Computed values

## trigonal FeGaIrO₆ in No. 163, calculated at 300 K
r2SCAN+U results
cubic anharmonicity of the forces at classical thermal amplitudes as a percentage of the harmonic term: 14
four-phonon scattering as a percentage of all scattering of heat-carrying phonons: 4
wave-like tunneling share of κ_L in percent: 5

## tetragonal MgInRhO₄ in No. 91, calculated at 300 K
r2SCAN results
cubic anharmonicity of the forces at classical thermal amplitudes as a percentage of the harmonic term: 16
four-phonon scattering as a percentage of all scattering of heat-carrying phonons: 3
wave-like tunneling share of κ_L in percent: 1

## Al2GeO5 in Cmcm, at 300 K
r2SCAN results
cubic anharmonicity of the forces at classical thermal amplitudes as a percentage of the harmonic term: 11
four-phonon scattering as a percentage of all scattering of heat-carrying phonons: 10
wave-like tunneling share of κ_L in percent: 9

## HfSnSe4 in C2/m, at 300 K
r2SCAN+rVV10 results
cubic anharmonicity of the forces at classical thermal amplitudes as a percentage of the harmonic term: 19
four-phonon scattering as a percentage of all scattering of heat-carrying phonons: 11
wave-like tunneling share of κ_L in percent: 4

## DyWB4 in Pbam, at 300 K
r2SCAN results
cubic anharmonicity of the forces at classical thermal amplitudes as a percentage of the harmonic term: 11
four-phonon scattering as a percentage of all scattering of heat-carrying phonons: 2
wave-like tunneling share of κ_L in percent: 1

## monoclinic Ca₂Ti₃O₈ in No. 12, calculated at 300 K
r2SCAN results
cubic anharmonicity of the forces at classical thermal amplitudes as a percentage of the harmonic term: 14
four-phonon scattering as a percentage of all scattering of heat-carrying phonons: 19
wave-like tunneling share of κ_L in percent: 25

## NaBa4Sb3O12 in Im-3m, at 300 K
r2SCAN results
cubic anharmonicity of the forces at classical thermal amplitudes as a percentage of the harmonic term: 17
four-phonon scattering as a percentage of all scattering of heat-carrying phonons: 10
wave-like tunneling share of κ_L in percent: 14

## cubic Sr₆SnO₈ in No. 225, calculated at 300 K
r2SCAN results
cubic anharmonicity of the forces at classical thermal amplitudes as a percentage of the harmonic term: 18
four-phonon scattering as a percentage of all scattering of heat-carrying phonons: 5
wave-like tunneling share of κ_L in percent: 6

## trigonal CaRu₂O₆ in No. 162, calculated at 300 K
r2SCAN results
cubic anharmonicity of the forces at classical thermal amplitudes as a percentage of the harmonic term: 16
four-phonon scattering as a percentage of all scattering of heat-carrying phonons: 5
wave-like tunneling share of κ_L in percent: 3

## monoclinic Ca₂CrSbO₆ in No. 11, calculated at 600 K
r2SCAN+U results
cubic anharmonicity of the forces at classical thermal amplitudes as a percentage of the harmonic term: 21
four-phonon scattering as a percentage of all scattering of heat-carrying phonons: 14
wave-like tunneling share of κ_L in percent: 21

## tetragonal MgZnSi₂P₄ in No. 82, calculated at 600 K
r2SCAN results
cubic anharmonicity of the forces at classical thermal amplitudes as a percentage of the harmonic term: 22
four-phonon scattering as a percentage of all scattering of heat-carrying phonons: 11
wave-like tunneling share of κ_L in percent: 2

## rhombohedral CrF₃ in No. 167, calculated at 300 K
r2SCAN+U results
cubic anharmonicity of the forces at classical thermal amplitudes as a percentage of the harmonic term: 17
four-phonon scattering as a percentage of all scattering of heat-carrying phonons: 6
wave-like tunneling share of κ_L in percent: 3

## monoclinic CrSbS₄ in No. 12, calculated at 300 K
r2SCAN+rVV10 results
cubic anharmonicity of the forces at classical thermal amplitudes as a percentage of the harmonic term: 16
four-phonon scattering as a percentage of all scattering of heat-carrying phonons: 5
wave-like tunneling share of κ_L in percent: 0.00

## monoclinic YVF₅ in No. 15, calculated at 300 K
r2SCAN+U results
cubic anharmonicity of the forces at classical thermal amplitudes as a percentage of the harmonic term: 20
four-phonon scattering as a percentage of all scattering of heat-carrying phonons: 22
wave-like tunneling share of κ_L in percent: 16

## monoclinic Ba₃TlBr in No. 11, calculated at 300 K
r2SCAN+rVV10 results
cubic anharmonicity of the forces at classical thermal amplitudes as a percentage of the harmonic term: 27
four-phonon scattering as a percentage of all scattering of heat-carrying phonons: 7
wave-like tunneling share of κ_L in percent: 18

## monoclinic AgSnTeO₆ in No. 15, calculated at 300 K
r2SCAN results
cubic anharmonicity of the forces at classical thermal amplitudes as a percentage of the harmonic term: 14
four-phonon scattering as a percentage of all scattering of heat-carrying phonons: 8
wave-like tunneling share of κ_L in percent: 3